DFT results

formula, symmetry, functional, remark, E_f [eV atom⁻¹]
orthorhombic Hf2ZrSnO8 (hafnium zirconium tin oxide), Pmm2, PBE, doubtful: it includes the strain energy of another functional's geometry, -2.98
orthorhombic ordered Hf0.25Zr0.75O2, Amm2, SevenNet-0 (machine-learned potential), -, -3.38
tetragonal ordered Hf0.375Ti0.625N, P4/mmm, PBE, -, -1.72
trigonal Au-Cu-Co-Sn compound AuCuCoSn, P3m1, PET-OMat-S (machine-learned potential), -, 0.15
trigonal Ge2VSbS5, P3m1, r2SCAN+rVV10, doubtful: it includes the strain energy of another functional's geometry, -0.48
monoclinic In2GaAlSe6 (indium gallium aluminum selenide), Cm, MACE-MPA-0 (machine-learned potential), -, -0.56
monoclinic YSc4N5 (yttrium scandium nitride), C2/m, MACE-MPA-0 (machine-learned potential), -, -1.88
GaInO3, Cm, MACE-MPA-0+D3(BJ) (machine-learned potential), -, -1.86
tetragonal Al2ZnSiO6, P4/mmm, PBEsol, -, -1.36
hexagonal Na3Cl2Br, P-6m2, revPBE+D3(BJ), -, -1.93
cubic Co-Ni-Pt compound CoNi3Pt8, Pm-3m, SevenNet-0 (machine-learned potential), -, 0.22
trigonal Ge2Y2Te5, P-3m1, r2SCAN+rVV10, -, -0.88
Sn3GeSi2N8, Pm, PBEsol, doubtful: two programs disagree under PBEsol, -0.28
MgSnN2, P3m1, r²SCAN, -, -0.43
orthorhombic ScTaSnAs (scandium tantalum tin arsenide), Pmmn, PBEsol, -, -0.43
HfGeSi2O8, I-4m2, SevenNet-0 (machine-learned potential), -, -2.52
Pb3S2Se, P31m, PET-OMat-S (machine-learned potential), -, -0.48
Ti3Ta3C4Si2, P3m1, r²SCAN, -, -0.84
monoclinic ScCu3In2O6 (scandium copper indium oxide), C2/m, PBE, -, -1.54
trigonal In2GaAlO4 (indium gallium aluminum oxide), P-3m1, PBE+D3(BJ), -, -1.83
monoclinic Ta2SbVO10, Pm, PBEsol, doubtful: it includes the strain energy of another functional's geometry, -2.26
tetragonal Bi2CrIrO6 (bismuth chromium iridium oxide), P4mm, PBEsol, -, -1.14
tetragonal BaPbTi2S6 (barium lead titanium sulfide), P4/mmm, PBEsol, -, -1.25
hexagonal CsLaO2 (cesium lanthanum oxide), P6_3/mmc, PBE, doubtful: it includes the strain energy of another functional's geometry, -2.76